crystal & symmetry & case & method & remark & result \\
\hline
Ba-doped tetragonal (P42/nmc) HfO$_{2}$ with Ba on 3.12% of cation sites and compensating vacancies on 1.56% of O sites & - & in-plane cell vectors of the polar phase's (001) plane scaled by 0% biaxial strain, own orientation of lowest energy, one special quasi-random Hf$_{31}$BaO$_{63}$ cell & r²SCAN & not checked against measurements; the tetragonal cell is distorted, and is tetragonal only on average & average ion-clamped dielectric constant ε$_{∞}$ 4.68 \\
a regular Ga-O bond near the interface of amorphous Al2O3 on amorphous In3GaZn2O8 & - & 0.4 Å into the amorphous Al2O3 from interface 1, total charge 0, reaction: Ga-O + HF → Ga-F + H-O & HSE06 & one path at one site in one model; an end point may not be fully relaxed; not checked against measurements & initial-state energy relative to the isolated neutral site and gas-phase HF 0.26 eV; TS energy referenced to the separated reactants, neutral site and gas-phase HF 0.46 eV; E$_{FS}$ − E(site⁰) − E(HF, gas) 0.40 eV \\
gaseous NbBr3 & - & - & ωB97M-V//PBE0-D3(BJ) & - & ground-state spin multiplicity (2S+1) 3 \\
polar dissociation of an isolated BH$_{2}$(CF$_{3}$) molecule to BH$_{2}$⁺ and CF$_{3}$⁻ by electron impact & - & - & PBE0-D3(BJ)//ωB97X-D3(BJ) & not checked against measurements & thermochemical threshold at 0 K 11.15 eV \\
the gas-phase dissociative electron attachment e⁻ + TeH(vinyl) → Te(vinyl)⁻ + H & - & - & r2SCAN-D4//ωB97X-D3(BJ) & not checked against measurements & thermochemical threshold at 0 K 0.69 eV \\
Mo & Im-3m & cleavage through a sheet of interstitial H in the (100) plane, 10.07 H per nm² or 1 per primitive cell of the plane, neutral cell, cut between atomic planes 1.58 Å apart & r²SCAN & r2SCAN probably overstates the clean faces' magnetism & rigid separation energy in the large-separation limit 6.234 J m⁻² \\
amorphous Si3N4 with 4.3 NH2 and 4.3 NH per nm² & - & reaction N-H* + Mo(NtBu)2(NMe2)2 → N-Mo(NtBu)2(NMe2)* + HNMe2 (Mo(NtBu)2(NMe2)2 = bis(tert-butylimido)bis(dimethylamido)molybdenum) at a full inhibitor layer of acetic acid (bound by AcOH + NH2* → C2H3O2* + NH3; 4.3 per nm²), less one molecule per cell,, 1.16 nm² cell & optB88-vdW//r2SCAN+rVV10 & not checked against measurements; its edge-sharing tetrahedra may be unusually reactive; one patch of a glass that a learned potential made; the slab has a lower form & reaction energy from the separated reactants to the adsorbed products 0.08 eV \\
O-deficient, La-doped monoclinic ZrO$_{2}$ (P21/c), 12.5% of cation sites holding La and 3.12% of O sites empty for charge neutrality & - & in-plane cell vectors of the polar phase's (111) plane scaled by +2% biaxial strain, own orientation of lowest energy, one special quasi-random Zr$_{28}$La$_{4}$O$_{62}$ cell & LDA & not checked against measurements & shortest pseudocubic lattice parameter 5.030 Å; second-longest pseudocubic lattice parameter 5.128 Å; largest pseudocubic lattice parameter 5.340 Å \\